{"compound": "FePS", "space_group": "P21/c", "method": "r2SCAN", "average sound velocity vm [km s⁻¹]": 5.96, "max. P-wave velocity VP over all directions [km s⁻¹]": 9.33, "speed of the slowest acoustic mode in its slowest direction [km s⁻¹]": 4.69, "acoustic impedance Z (polycrystal) [MRayl]": 43.3, "Cahill's glass limit of the phonon thermal conductivity at 300 K [W m-1 K-1]": 1.43}
{"compound": "Ag2HgSnSe4", "space_group": "Pc", "method": "r2SCAN+rVV10", "average sound velocity vm [km s⁻¹]": 1.47, "max. P-wave velocity VP over all directions [km s⁻¹]": 3.43, "speed of the slowest acoustic mode in its slowest direction [km s⁻¹]": 1.16, "acoustic impedance Z (polycrystal) [MRayl]": 20.0, "Cahill's glass limit of the phonon thermal conductivity at 300 K [W m-1 K-1]": 0.34}
{"compound": "Sr2ZnTeO6", "space_group": "P21/c", "method": "r2SCAN", "average sound velocity vm [km s⁻¹]": 3.28, "max. P-wave velocity VP over all directions [km s⁻¹]": 6.48, "speed of the slowest acoustic mode in its slowest direction [km s⁻¹]": 2.11, "acoustic impedance Z (polycrystal) [MRayl]": 35.9, "Cahill's glass limit of the phonon thermal conductivity at 300 K [W m-1 K-1]": 1.04}
{"compound": "ThCo4P3", "space_group": "P4/mmm", "method": "PBE", "remark": "metallic, and in good metals electrons carry most of the heat", "average sound velocity vm [km s⁻¹]": 3.11, "max. P-wave velocity VP over all directions [km s⁻¹]": 6.14, "speed of the slowest acoustic mode in its slowest direction [km s⁻¹]": 2.49, "acoustic impedance Z (polycrystal) [MRayl]": 46.3, "Cahill's glass limit of the phonon thermal conductivity at 300 K [W m-1 K-1]": 0.95}
{"compound": "KVMoO6", "space_group": "Cm", "method": "PBEsol", "average sound velocity vm [km s⁻¹]": 2.52, "max. P-wave velocity VP over all directions [km s⁻¹]": 7.00, "speed of the slowest acoustic mode in its slowest direction [km s⁻¹]": 1.66, "acoustic impedance Z (polycrystal) [MRayl]": 16.6, "Cahill's glass limit of the phonon thermal conductivity at 300 K [W m-1 K-1]": 0.83}
{"compound": "Cu2Cl3", "space_group": "Imm2", "method": "r2SCAN", "remark": "metallic, and in good metals electrons carry most of the heat", "average sound velocity vm [km s⁻¹]": 1.53, "max. P-wave velocity VP over all directions [km s⁻¹]": 3.37, "speed of the slowest acoustic mode in its slowest direction [km s⁻¹]": 0.89, "acoustic impedance Z (polycrystal) [MRayl]": 9.3, "Cahill's glass limit of the phonon thermal conductivity at 300 K [W m-1 K-1]": 0.38}
{"compound": "HfNbGaC", "space_group": "P3m1", "method": "PBEsol", "remark": "metallic, and in good metals electrons carry most of the heat", "average sound velocity vm [km s⁻¹]": 3.21, "max. P-wave velocity VP over all directions [km s⁻¹]": 5.91, "speed of the slowest acoustic mode in its slowest direction [km s⁻¹]": 2.34, "acoustic impedance Z (polycrystal) [MRayl]": 52.4, "Cahill's glass limit of the phonon thermal conductivity at 300 K [W m-1 K-1]": 0.91}
{"compound": "ThSiS", "space_group": "P4/nmm", "method": "PBE", "remark": "metallic, and in good metals electrons carry most of the heat", "average sound velocity vm [km s⁻¹]": 2.96, "max. P-wave velocity VP over all directions [km s⁻¹]": 5.45, "speed of the slowest acoustic mode in its slowest direction [km s⁻¹]": 2.32, "acoustic impedance Z (polycrystal) [MRayl]": 35.8, "Cahill's glass limit of the phonon thermal conductivity at 300 K [W m-1 K-1]": 0.67}
{"compound": "NaAl(CO3)2", "space_group": "R-3", "method": "r2SCAN", "average sound velocity vm [km s⁻¹]": 4.31, "max. P-wave velocity VP over all directions [km s⁻¹]": 9.37, "speed of the slowest acoustic mode in its slowest direction [km s⁻¹]": 2.94, "acoustic impedance Z (polycrystal) [MRayl]": 20.9, "Cahill's glass limit of the phonon thermal conductivity at 300 K [W m-1 K-1]": 1.47}
{"compound": "Ti3SbH3", "space_group": "Pm-3n", "method": "r2SCAN", "remark": "metallic, and in good metals electrons carry most of the heat", "average sound velocity vm [km s⁻¹]": 4.19, "max. P-wave velocity VP over all directions [km s⁻¹]": 6.86, "speed of the slowest acoustic mode in its slowest direction [km s⁻¹]": 3.51, "acoustic impedance Z (polycrystal) [MRayl]": 37.6, "Cahill's glass limit of the phonon thermal conductivity at 300 K [W m-1 K-1]": 1.30}
{"compound": "Na2SrCuF7", "space_group": "Cmmm", "method": "r2SCAN", "average sound velocity vm [km s⁻¹]": 3.21, "max. P-wave velocity VP over all directions [km s⁻¹]": 6.34, "speed of the slowest acoustic mode in its slowest direction [km s⁻¹]": 2.64, "acoustic impedance Z (polycrystal) [MRayl]": 19.3, "Cahill's glass limit of the phonon thermal conductivity at 300 K [W m-1 K-1]": 0.96}
{"compound": "NpNi", "space_group": "Fd-3m", "method": "r2SCAN", "average sound velocity vm [km s⁻¹]": 2.89, "max. P-wave velocity VP over all directions [km s⁻¹]": 4.25, "speed of the slowest acoustic mode in its slowest direction [km s⁻¹]": 2.57, "acoustic impedance Z (polycrystal) [MRayl]": 69.3, "Cahill's glass limit of the phonon thermal conductivity at 300 K [W m-1 K-1]": 0.80}
{"compound": "Zr3Pd2CuGa3", "space_group": "P-62m", "method": "r2SCAN", "remark": "metallic, and in good metals electrons carry most of the heat", "average sound velocity vm [km s⁻¹]": 2.73, "max. P-wave velocity VP over all directions [km s⁻¹]": 5.50, "speed of the slowest acoustic mode in its slowest direction [km s⁻¹]": 1.62, "acoustic impedance Z (polycrystal) [MRayl]": 40.9, "Cahill's glass limit of the phonon thermal conductivity at 300 K [W m-1 K-1]": 0.74}
{"compound": "Ca2PbI6", "space_group": "P-3m1", "method": "r2SCAN+rVV10", "average sound velocity vm [km s⁻¹]": 1.38, "max. P-wave velocity VP over all directions [km s⁻¹]": 2.61, "speed of the slowest acoustic mode in its slowest direction [km s⁻¹]": 1.00, "acoustic impedance Z (polycrystal) [MRayl]": 10.7, "Cahill's glass limit of the phonon thermal conductivity at 300 K [W m-1 K-1]": 0.22}
{"compound": "Ti4RuSi3", "space_group": "I4/mcm", "method": "r2SCAN", "remark": "metallic, and in good metals electrons carry most of the heat", "average sound velocity vm [km s⁻¹]": 5.43, "max. P-wave velocity VP over all directions [km s⁻¹]": 8.53, "speed of the slowest acoustic mode in its slowest direction [km s⁻¹]": 4.41, "acoustic impedance Z (polycrystal) [MRayl]": 43.1, "Cahill's glass limit of the phonon thermal conductivity at 300 K [W m-1 K-1]": 1.29}